First-principles data

Formula & Symmetry & System & Functional & Remark & Result \\
\hline
MgInGa4Se8 & F-43m & - & GGA-PBEsol & - & atomic volume 23.2 Å³ per atom \\
orthorhombic LuTi₂AlGa₃ & Fmm2 & - & OFR2 & - & ΔE_f -0.52 eV per atom \\
triclinic SnPbCl₄ & P1̄ & - & GGA-PBEsol & - & orientationally averaged effective hole mass (harmonic average) 1.715 m_e; Voigt–Reuss–Hill shear modulus 8.61 GPa; E_VRH 22.84 GPa; largest normal-mode wavenumber at the simulation cell's Brillouin-zone center 205.7 cm⁻¹; enthalpy of mixing ΔH_mix from the P21/m end members PbCl₂ and SnCl₂ 1.606 meV per atom; Voigt-Reuss-Hill Poisson ratio ν_VRH 0.326 \\
trigonal Ga₂NAs & P3m1 & +1.5% isotropic strain within the (112̄0) plane & N12 & without LO-TO splitting & highest optical phonon frequency at Γ 601 cm⁻¹ \\
rhombohedral Cs₂SnTeO₆ & R3 & - & GGA-PBEsol & without LO-TO splitting & highest optical phonon frequency at Γ 641 cm⁻¹ \\
trigonal TiTa₂V₃N₆ & P3m1 & - & r2SCAN meta-GGA & - & atomic volume 9.5 Å³ per atom \\
Hf3TiRh4Sb4 & P-43m & - & r2SCAN meta-GGA & - & orientationally averaged effective hole mass (harmonic average) 0.422 m_e \\
AgHg2InSe4 & I-42m & -1% biaxial strain in the (001) plane & rev-vdW-DF2 & - & elastic strain energy 0.606 meV per atom; average in-plane normal stress (+ tensile, − compressive) -0.315 GPa \\
orthorhombic MgHgZnS₃ & Pmm2 & - & HSE06 hybrid DFT & doubtful: it includes the strain energy of another functional's geometry & ΔE_f -0.89 eV per atom \\
cubic MgAuSb & F4̄3m & in the MgPtSb lattice & r²SCAN+SOC & - & DOS within ~0.2 eV of E_F 0.112 states/eV per atom \\
Y3Ru2In & P4/mmm & - & GGA-PBEsol & - & atomic volume 21.2 Å³ per atom \\
tetragonal ZrTi₃N₄ & I4/mmm & - & PET-MAD-S 1.6 (machine-learned potential) & - & atomic volume 10.3 Å³ per atom \\